Computed values

Ag cluster (n = 5) deposited on α-cristobalite SiO2(101) with 4.9 Q³ (single) silanols per nm², before reaction with the surface; DFT (PBEsol) (remark: the same calculation in r2SCAN+rVV10 missed its lab check; the flat form isn't level); energy of the heaped or upright form less the flat-lying form 0.00 eV
silicon, complex of a substitutional antimony dopant and a substitutional carbon dopant (Sb_Si–C_Si), charge 0, spin 1/2, about C3v symmetry, nucleus: Si with 1 C at 1.94 Å and 3 Si at 2.36 to 2.41 Å, 1.94 Å from the atom with the most spin, mean of 3 alike; hybrid DFT (HSE06) (remark: the isotropic part lacks core polarization); isotropic ²⁹Si hyperfine coupling a 11.3 MHz; axial ²⁹Si hyperfine coupling b (A∥ = a + 2b) -0.58 MHz
amorphous In-Ga oxide (In:Ga = 1:5), Ga atom (bonded to 5 O at 1.87 to 1.95 Å), defect-free, quenched sample 2; DFT (r2SCAN) (remark: such values missed their lab check; a learned potential made the glass); quadrupole coupling C_Q of ⁷¹Ga 7.4 MHz; field-gradient asymmetry η 0.55
hafnon (hafnium silicate), boron-on-silicon substitution (B_Si), charge 0, spin 1/2, about Cs symmetry, nucleus: Hf with 8 O at 2.12 to 2.31 Å, 4.42 Å from the atom with the most spin; PBEsol on HSE06 geometries; net spin on the atom (in its Voronoi cell) -0.001 electrons
Ge dangling bond (Ge_3≡Ge•) with added Cl near the Al2O3/Ge(001) interface, depth 0.5 Å in the Ge, lower (001) face against Al2O3, interface 2; HISS (remark: one site in one model; the site was built around H, so may be tight; a lower structure may be missing; not checked against measurements); binding energy (positive if bound) relative to a free Cl atom (charge 0 before and after) 2.66 eV; binding energy (positive if bound) relative to a free Cl atom (Fermi level at the VBM of Ge) 2.66 eV; binding energy (positive if bound) relative to a free Cl atom (Fermi level at mid-gap of Ge) 2.56 eV; binding energy (positive if bound) relative to a free Cl atom (Fermi level at the CBM of Ge) 2.10 eV
hydrogen interstitial (H_i) in amorphous In-Zn oxide with In:Zn = 1:3, model 1 (153 atoms/cell), Fermi level at EC, reservoir ½H2; HISS (remark: a learned potential made the glass; not checked against measurements); formation energy at the most stable site (charge +1) -0.86 eV; formation energy at the most stable site (charge -1, counting only the hydride at -1) 0.67 eV
GaN(0001) slab with a mixed top termination of 75% Ga–OH and 25% Ga–H2O; PBEsol ΔSCF on r2SCAN+rVV10 geometries (remark: its lab check passed, but had no case like this; the slab has an unscreened polarization field; the surface is metastable, as it has a lower form; its calibration, in a metal, may not carry over); core-level Ga 2p3/2 binding energy (interior line, about 6 Å deep, from the vacuum level, calibrated to one measured line) 1122.02 eV
gas-phase dissociative electron attachment e⁻ + SnH2(vinyl) → SnH(vinyl)⁻ + H; r2SCAN-D4//ωB97X-D3(BJ) (remark: not checked against measurements); thermochemical threshold energy at 0 K 0.77 eV
indium phosphide, arsenic-on-indium substitution (As_In), defect charge +2, concentration 1e20 cm⁻³, carrier-phonon scattering not included; HSE06 (partly with r2SCAN force constants) + T-matrix and Boltzmann transport (remark: the same calculation in r2SCAN missed its lab check on dopants that give free carriers; the defect's scattering is probably a little low); lattice thermal conductivity at 200 K 51.2 W/(m K); lattice thermal conductivity at 400 K 27.6 W/(m K); lattice thermal conductivity at 600 K 18.7 W/(m K)
gaseous SiFClBrI, name: bromochlorofluoroiodosilane; ωB97M-V//ωB97X-D3(BJ) (remark: not checked against measurements); adiabatic electron affinity 1.24 eV; anion vertical detachment energy 2.78 eV
a free-standing (111) film of 5 cation layers cut from cubic (Fm-3m) ZrO2, in-plane lattice relaxed, with areas as cut, bare, held to its symmetry; r2SCAN+rVV10 (remark: not checked against measurements; keeps its phase only while its symmetry is held); effective coordination number in cation layer 1 (counted from the surface, mean of both faces) 7.0; effective coordination number in cation layer 2 (counted from the surface, mean of both faces) 8.0; effective coordination number in cation layer 3 (counted from the surface, mean of both faces) 7.9
gas-phase dissociative ionization e⁻ + AlH(vinyl) → Al(vinyl)⁺ + H + 2 e⁻; B2GP-PLYP-D3(BJ)//ωB97X-D3(BJ) (remark: not checked against measurements); thermochemical threshold energy at 0 K 9.67 eV
prereactive complex in the gas-phase abstraction reaction of ScCl3 with CH3 forming ScCl2 and CH3Cl, spin-1/2 state; r2SCAN-D4//ωB97X-D3(BJ) (remark: not checked against measurements); enthalpy at 298 K relative to the separated reactants -54.2 kJ/mol
Sc-substituted wurtzite AlN (12.5% cation-site substitution), no applied stress, one quasirandom Al42Sc6N48 supercell, single-domain homogeneous reversal by way of the h-BN-type structure; DFT-LDA (remark: the same calculation in r2SCAN+rVV10 missed its lab check; real films switch at far lower fields); intrinsic coercive field from the path's steepest slope (forward) 19.6 MV/cm; intrinsic coercive field from the path's steepest slope (backward) 19.6 MV/cm
YCu2Si2 (space group I4/mmm), averaged over orientations, single crystal with fully diffuse surfaces; r2SCAN with spin–orbit coupling + a Boltzmann size-effect model (remark: not checked against measurements; its bulk resistivity comes from a calculation that missed its lab check); thin-film resistivity at 295 K (5 nm thick) 24.4 μΩ cm; thin-film resistivity at 295 K (10 nm thick) 17.5 μΩ cm; thin-film resistivity at 295 K (20 nm thick) 13.7 μΩ cm; thin-film resistivity at 295 K (50 nm thick) 11.3 μΩ cm
Σ9 (111)/(-1-15)[1-10] asymmetric tilt grain boundary in diamond-cubic C; DFT (PBEsol) (remark: not checked against measurements; the boundary was relaxed in a higher electronic state); work of separation 7.57 J/m²